DFT results

r²SCAN with semicore states gives an O atom (bonded to 1 Ga and 2 Zn at 1.80 to 2.11 Å) in low-density non-crystalline InGaZnO4 (mass density 4.75 g/cm³) (pristine, quenched model 8) (remark: such values missed their lab check; a learned potential made the glass) a ¹⁷O quadrupole coupling C_Q (eQV_zz/h) of 4.60 MHz.